First-principles data

We ran PBE0@PBE on LiCl [P63mc] and found that its computed VBM–CBM gap is 8.09 eV. Experimentally, LiCl (NaCl structure, Fm-3m) has a band gap of 9.4 eV. We ran r2SCAN meta-GGA on orthorhombic W2O3Se3 [Cmm2, no. 35] (pressure: 4 GPa) and found that its computed VBM–CBM gap is 0.00 eV. We ran DFT (PBEsol) on cubic nickel titanium lead oxide Ni4TiPbO8 [F-43m, no. 216] (remark: not the ground state) and found that its computed VBM–CBM gap is 0.00 eV. When GeSi5 [P3m1] (+2.25% biaxial strain in the (0001) plane) is calculated with GW (G₀W₀@PBE), the computed VBM–CBM gap is 0.86 eV. We ran HSE03 on trigonal SbBP2 [P3m1, no. 156] and found that its computed VBM–CBM gap is 0.00 eV. We ran PBE+D3(BJ) on W2S3Se [P3m1] and found that its computed VBM–CBM gap is 0.84 eV. When rhombohedral manganese cobalt sulfide MnCoS2 [R-3m, no. 166] is calculated with TPSS, the computed VBM–CBM gap is 0.00 eV. We ran DFT (PBE) on rhombohedral MgSnSeTe [R3m, no. 160] (remark: doubtful: the gap is so narrow that the bands may be crossed or inverted) and found that its computed VBM–CBM gap is 0.10 eV.